Calculated properties

## orthorhombic TaNbAu4 (Cmmm, no. 65)
r2SCAN results
transverse speed of sound in a polycrystal: 2.008 km/s
elastic Debye temperature: 260.5 K

## (1 0 0) tetragonal Fe2Co2Ni surface (I4mm, no. 107), 3.7 Å thin film
PBEsol results
density of states within about 0.2 eV of the Fermi level: 1.179 states/eV per atom
spin polarisation near the Fermi level: -71.89 %
largest spin moment on one atom: 2.802 μB

## (1 0 0) tetragonal LaPd2Sb2 surface (P4/nmm, no. 129), 9.3 Å thin film
MACE-MPA-0 (machine-learned potential) results
surface energy: 0.7 J/m²

## HgZn4STe4 (Imm2), (100) surface, 8.5 Å film
HSE06 results
electron affinity: 3.5 eV

## tetragonal Nb3ZnMgIn (I4/mmm, no. 139)
PBEsol results
density of states within about 0.4 eV of the Fermi level: 0.506 states/eV per atom
energy of mixing from Nb3ZnIn2 and Nb3ZnMg2 in the P4/mmm structure: -76.73 meV/atom

## AlB2-type MnB2 (P6/mmm), Zn substituting for Mn, 1 in 8
PBEsol+DMFT results
largest lasting moment of a d shell in the paramagnet: 2.357 μB
largest instantaneous moment of a d shell: 2.872 μB

## PtNi2Al3 (P-3m1)
PBEsol results
density of states within about 0.4 eV of the Fermi level: 0.422 states/eV per atom

## NbPd2, (110) film, around 9 Å in thickness
HSE06 results
work function: 4.7 eV

## cubic CuAl2O4 (Fd-3m, no. 227)
v2-sregTM results
density of states within about 0.4 eV of the Fermi level: 0.439 states/eV per atom
spin polarisation near the Fermi level: -90.32 %
largest spin moment on one atom: 0.663 μB

## monoclinic TiCu2Al (P2/m, no. 10), neutral vacant Cu site (Va(Cu)) (next to 4 Al, 6 Cu and 2 Ti), 36 atoms per supercell, pure elements as reference
r2SCAN results
formation energy: 0.6 eV

## tetragonal NbCuAl (I4mm, no. 107)
PBEsol results
density of states within about 0.2 eV of the Fermi level: 0.438 states/eV per atom
mean Fermi velocity: 4.680 10⁵ m/s
shear modulus (Hill average): 77.72 GPa
Young's modulus (Hill average): 200.8 GPa
elastic constant C11: 248.1 GPa
elastic constant C12: 117.7 GPa

## monoclinic Ga4Al3As7 (C2, no. 5), neutral vacant As site (Va(As)) (site 4 of 4), 56 atoms per supercell, pure elements as reference
r2SCAN+rVV10 results
remark: doubtful: it includes the strain energy of another functional's geometry
formation energy: 4.2 eV

## monoclinic Ag2SnSb (P2_1/m, no. 11), neutral interstitial H atom (H(i)), 32 atoms per supercell, pure elements as reference
HSE06 results
remark: doubtful: it includes the strain energy of another functional's geometry
formation energy: 0.8 eV

## orthorhombic MgCu2SiS4 (Pmn2_1, no. 31), Fe dopant on a Mg site (Fe(Mg)), 1/4 substitution
HSE06 results
computed widest gap near the Fermi level: 2.501 eV
computed gap between filled and empty levels: 2.501 eV
net spin moment of the cell: 4 μB
largest spin moment on one atom: 3.543 μB
observed: undoped MgCu2SiS4 (orthorhombic, Pmn21): band gap 3.2 eV

## rhombohedral CdSnCl6 (R-3, no. 148), neutral Sn self-interstitial (Sn(i)), 32 atoms per supercell, pure elements as reference
vdW-DF results
remark: doubtful: it includes the strain energy of another functional's geometry
formation energy: 0.1 eV

## (10-10) rhombohedral Cs2InBiI6 surface (R-3, no. 148), 7.7 Å thin film
PBEsol results
surface energy: 0.1 J/m²